First-principles data

PBEsol+SOC run on half-Heusler HfRuSb, neutral point defect V_Hf, 24-atom cell finished: average DOS within approximately ±0.4 eV of the Fermi level = 0.839 states/eV per atom
DFT-LDA run on ScNiGe (Pnma, no. 62) finished: average DOS within approximately ±0.4 eV of the Fermi level = 0.535 states/eV per atom